Relaxed structures from a DFT study of the reaction SiHCl3* → SiHCl2* + Cl* on Si-terminated TaSi2(10-12) precovered with 7.9 Br per nm²

They can include metastable forms and reference structures, such as a clean host or a free molecule. Learned potentials proposed many of the starting structures, and made any amorphous part.

A slab (Br12Si60Ta27), relaxed in rev-vdW-DF2 with the first 45 atoms held:
99
Lattice="14.3049 0 0 -4.6427 10.6756 0 0 0 27.5" pbc="T T F"
Si 10.787 1.638 6
Si 6.519 2.264 6.038
Si -0.298 5.197 6
Si 9.74 5.822 6.038
Si 2.923 8.755 6
Si -1.344 9.381 6.038
Si 13.721 0.529 6.488
Si 2.636 4.087 6.488
Si 5.857 7.646 6.488
Ta 8.317 0.564 6.88
Si 4.068 1.101 6.86
Ta 11.538 4.123 6.88
Si 7.289 4.66 6.86
Ta 0.454 7.681 6.88
Si 10.509 8.218 6.86
Ta 0.257 3.004 7.31
Ta 3.478 6.563 7.31
Ta 6.698 10.121 7.31
Ta 1.67 0.107 7.74
Ta 4.891 3.665 7.74
Ta 8.112 7.224 7.74
Si 9.069 3.049 7.759
Si -2.015 6.607 7.759
Si 1.205 10.166 7.759
Si 12.182 1.921 8.132
Si 1.098 5.48 8.132
Si 4.319 9.038 8.132
Si 6.761 2.045 8.581
Si 2.493 2.671 8.62
Si 9.981 5.604 8.581
Si 5.714 6.229 8.62
Si -1.103 9.162 8.581
Si 8.935 9.788 8.62
Si 9.695 0.936 9.069
Si -1.389 4.494 9.069
Si 1.831 8.053 9.069
Si 0.042 1.508 9.442
Si 3.263 5.067 9.442
Si 6.483 8.625 9.442
Ta 4.291 0.971 9.461
Ta 7.512 4.53 9.461
Ta 10.733 8.088 9.461
Ta 10.536 3.411 9.891
Ta -0.548 6.97 9.891
Ta 2.672 10.528 9.891
Ta 11.942 0.49 10.233
Si 5.043 3.441 10.319
Ta 0.875 4.058 10.321
Ta 4.083 7.637 10.299
Si -2.809 10.589 10.305
Si 8.3 7.025 10.36
Si 8.16 2.316 10.674
Si 11.379 5.872 10.696
Si 0.317 9.444 10.685
Si 9.177 9.583 11.113
Si 5.9 6 11.213
Si 1.692 6.663 11.152
Si 2.672 2.439 11.283
Si 12.762 3.064 11.275
Si 4.908 10.194 11.327
Si 5.623 1.338 11.737
Si -2.174 8.469 11.697
Si 8.904 4.918 11.788
Ta 0.275 1.355 11.962
Ta 3.506 4.988 11.958
Si -0.773 5.457 12.066
Ta 6.78 8.566 12.076
Si 2.492 9.077 12.111
Si 10.265 1.938 12.182
Ta 3.329 0.185 12.395
Ta 6.547 3.762 12.382
Ta 9.722 7.424 12.565
Si 12.176 0.75 12.798
Ta 7.851 0.896 12.796
Ta 0.108 7.968 12.822
Si 1.204 4.405 12.917
Ta 11.165 4.436 12.879
Si 4.113 7.472 12.921
Si 7.339 6.316 13.163
Si -3.645 9.856 13.188
Si 4.196 2.747 13.254
Si -2.248 6.768 13.475
Si 1.027 10.354 13.623
Si 8.788 3.156 13.735
Si 2.06 6.5 13.839
Si 8.376 9.537 13.951
Br 0.651 2.635 14.324
Si 5.545 8.654 14.356
Br 6.13 5.061 14.734
Br -2.247 10.471 15.023
Br 4.432 10.626 15.014
Br 9.183 6.657 15.129
Br 11.945 3.957 15.205
Br -0.955 7.378 15.303
Br 4.153 2.626 15.552
Br 8.694 3.142 16.036
Br 2.383 6.024 16.045
Br 8.384 10.155 16.121
Br 5.663 7.848 16.46
